First-principles data

Compound  Symmetry  Case  Method  Remark  Result
amorphous SiO2 with 4.1 OH per 100 Å² of surface  -  reaction O-H* + MoCp2H2 → O-MoH2(C5H5)* + CpH (MoCp2H2 = bis(cyclopentadienyl)dihydridomolybdenum), lateral cell area 1.45 nm², under 10 Pa of gas  transition-state theory on rev-vdW-DF2//r2SCAN+rVV10  this method missed its lab check on sticking probabilities; one patch of a glass that a learned potential made; the adsorbed and transition states count from slightly different forms of the surface; the product can fall back, so it assumes a further step that takes 1 s; the reference surface relaxed to a lower form; the slab has a lower form; with estimated vibrations  log10 of net reaction events per site per second at 150 °C, disregarding competing reactions -7.3; log10 of net reaction events per site per second at 250 °C, disregarding competing reactions -7.9; log10 of net reaction events per site per second at 350 °C, disregarding competing reactions -6.3; log10 of net reaction events per site per second at 450 °C, disregarding competing reactions -5.0
Pt(CH3)2Cp adsorbed on Si-terminated PtSi(011) (axes b < a < c)  -  -  r2SCAN+rVV10//rev-vdW-DF2  the same calculation in rev-vdW-DF2 missed its lab check  formation energy w.r.t. Pt(s) + CH4(g) + H2(g) 6.56 eV
AlCl4 adsorbed on the Al-terminated θ-CuAl2(001) surface  -  -  rev-vdW-DF2  some starts fell apart, so it may be short-lived  shortest Al(adsorbate)–Al(surface) bond length 2.62 Å; nearest surface Al distance from adsorbate Cl 2.28 Å; longest Al-Cl bond length in the adsorbate 2.51 Å
an isolated pair of neutral B and Sn atoms  -  lowest electronic state found, spin-unrestricted  scalar-relativistic r2SCAN  -  total spin squared ⟨S²⟩ at an interatomic distance of 0.125 Å 0.75; total spin squared ⟨S²⟩ at an interatomic distance of 0.15 Å 0.75; total spin squared ⟨S²⟩ at an interatomic distance of 0.2 Å 0.76; total spin squared ⟨S²⟩ at an interatomic distance of 0.25 Å 0.76; total spin squared ⟨S²⟩ at an interatomic distance of 0.3 Å 0.75; total spin squared ⟨S²⟩ at an interatomic distance of 0.35 Å 0.75
amorphous InGaZnO4 with 6.9 OH per 100 Å² of surface  -  Mo(CO)6 adsorbed, lateral cell area 1.16 nm², under 10 Pa of gas  transition-state theory on HSE06-D3(BJ)//r2SCAN+rVV10  not checked against measurements; one patch of a glass that a learned potential made; the slab has a lower form  log10 of the equilibrium fractional coverage of the molecular (non-dissociated) precursor state at 250 °C, ignoring its reactions -5.8
AlN(10-10), with one F on each top Al and one H on each top N, after replacing 3.2 N per nm² by 3 F each  -  reaction N(surface) + 3/2 F2(g) → 3 F(surface) + 1/2 N2(g), 0.93 nm² surface cell  RPBE//r2SCAN+rVV10  not checked against measurements; a rebuilt layer, which a real surface needn't reach  ΔEr averaged over coverage from 0 to this value -9.40 eV
Al7BN8  Cm  P substituting for B, ordered alloy  r²SCAN  this charge state isn't settled  Bader charge of the P atom in charge state -4 -0.90 e
the gas-phase dissociation TiCl4(SMe2)⁺ (in loosely held pieces) → TiCl4⁺ + Me2S  -  -  ωB97M-V//ωB97X-D3(BJ)  not checked against measurements  ΔE_diss(0 K) 3.10 eV
atomic Al adsorbed on Al/Sc-terminated Al3Sc(111) precovered with 16.4 Al per nm²  -  1.16 nm² cell  r2SCAN+rVV10//rev-vdW-DF2  the same calculation in rev-vdW-DF2 missed its lab check on clean surfaces; the surface itself rearranges; the layer rearranges into a lower form than its reference; an adsorbed state may be short-lived  formation energy referenced to solid Al 0.46 eV; ΔE_ads relative to the clean surface (positive = weaker adsorption) 0.42 eV
CCO* on O-precovered Rh(211), 5.6 O nm⁻²  -  surface cell area 1.07 nm²  RPBE//rev-vdW-DF2  the same calculation in rev-vdW-DF2 missed its lab check on clean surfaces; the search may have missed a lower arrangement of the layer  formation energy referenced to gas-phase CH4, H2O and H2 3.70 eV; ΔE_ads relative to the clean surface (positive = weaker adsorption) 0.40 eV
loss of one H atom from adsorbed CH3CH(CH3)NC(CH3)NC(CH3)CH3 to the Cu(111) surface, leaving CH3CH(CH3)NC(CH3)NC(CH2)CH3* and H*  -  -  RPBE//rev-vdW-DF2  -  transition-state energy relative to the gas-phase reactant 1.58 eV
amorphous Ga-Zn oxide (Ga:Zn = 1:1)  -  Zn atom (bonded to 4 O; 2.48 Å from the defect) at an O vacancy (charge 0; the missing O was bonded to 1 Ga and 3 Zn; nearest metals Zn at 1.5 Å, Ga at 1.7 Å, Zn at 1.8 Å, Zn at 2.5 Å and Ga at 3.3 Å)  r²SCAN  not checked against measurements; a learned potential made the glass; with the core hole its sign may differ  initial-state ΔBE(Zn 1s) vs. the Zn mean in the defect-free film 0.49 eV; initial-state chemical shift of the Zn 1s XPS binding energy from the same atom's defect-free value 0.11 eV